Simulation summary

According to DFT-HSE06, Al2PN (space group P-4m2) has a computed band gap of 0.00 eV.
At the HSE06@PBE level, the (0001) face of beta-Ge3N4 (6.2 Å film) shows an electron affinity of 4.92 eV.
At the r2SCAN+D3(BJ) level, a sheet of 4H-SnS2 (space group P63mc) (1 layer) shows a computed smallest direct gap of 2.168 eV. When bulk SnS2 (CdI2 type (C6), P-3m1) is measured, the smallest direct gap is 2.88 eV (direct transition, optical absorption).
At the EAM (force field) level, the (100) face of Ag (space group C2/m) (7.3 Å film) shows a surface energy of 1.08 J/m². As measured, Ag (Fm-3m) has a mean surface energy of 1.13 J/m² (solid-vapor interface).